Computed values

formula  symmetry  system  experiment  theory  remark  result
CoFe₅Ni₂  Cmm2  (010) surface plane, 7.7 Å thick  -  vdW-DF-cx  -  density of states within about 0.2 eV of the Fermi energy 1.047 states/eV per atom; spin polarization near the Fermi level -44.32 %; maximum atom-resolved spin moment 2.933 μB
AlB₂N₃  -  2D form  -  SevenNet-l3i5 (machine-learned potential)  doubtful: the cell and its end members may not have kept one structure  mixing energy relative to isostructural BN and AlN sheets 107.2 meV atom⁻¹
Ge2Si  Pm  Ga substituting for Si (site 2 of 4), 1 in 8  -  DFT-r2SCAN  -  unit cell dimension a 5.590 angstrom; unit cell dimension b 3.954 angstrom; c lattice constant 11.91 angstrom; doped-site bond distance d_avg, averaged over the 4 nearest neighbours 2.422 angstrom; volume change per atom 0.760 %
InLaPd₂  P6₃/mmc  (101̄0) surface plane, 12.0 Å thick  -  DFT-PBE  -  work function 3.21 eV
ordered Mg₀.₇₅Zn₀.₂₅Te  P4̄3m  -  -  DFT-PBE  -  static dielectric constant 8.9
Cs2Te3  Cmc21  -  -  MACE-MPA-0 (machine-learned potential)  doubtful: it relaxed to a cell whose proportions differ from the given one's by over 8%  cell volume per atom 49.5 Å³/atom
ordered Ge₂.₅Si₀.₅C  P3m1  (112̄0) surface plane, 5.4 Å thick  -  DFT-PBE  -  calculated Eg 0.00 eV
ordered HfSi₀.₅Ge₀.₅O₄  Cm  -  -  DFT-PBE  -  density 3.062 g cm⁻³; ⟨dNN⟩ 1.760 angstrom; unit cell dimension a 14.81 angstrom; unit cell dimension b 5.743 angstrom; c lattice constant 10.28 angstrom; β (conventional cell) 133.4 °
titanium monosilicide  Cmmm  -  TiSi (orthorhombic, Pnma): formation enthalpy -39.2 kcal/mol  vdW-DF-cx  doubtful: it includes the strain energy of another functional's geometry  E_form -0.59 eV/atom
beta-tin Si  I41/amd  (001) surface, 4.6 Å film  Si (Fd-3m): surface energy 1.24 J/m²  DFT-PBEsol  -  specific surface energy 1.06 J m-2
Bi₂SeTe₂  R3̄m  2D form, 2-layer stack  -  PBE0@PBE  -  electron affinity χ 4.26 eV
Bi₂CdSi  I4̄2d  (110) surface plane, 11.5 Å thick  -  PET-OMat-S+D3(BJ) (machine-learned potential)  -  specific surface energy 0.43 J m-2
MgAl4  R-3m  (10-11) surface, 5.0 Å film  -  DFT (LDA)  -  calculated Eg 0.00 eV
C₄Nb₃Zr  R3̄m  Sc replacing Nb (Sc_Nb) (site 2 of 2), 1 in every 12 substituted  -  WC  doubtful: it includes the strain energy of another functional's geometry  ΔE_sub -0.77 eV
GeSb₂SnTe₅  Cm  -  -  DFT-r2SCAN  doubtful: it includes the strain energy of another functional's geometry  E_form -0.09 eV/atom
titanium(III) phosphide  Fm3̄m  neutral P vacancy defect (Vac_P), P-rich environment, 32 atoms per supercell  -  PET-OMAD-S (machine-learned potential)  -  E_form 2.57 eV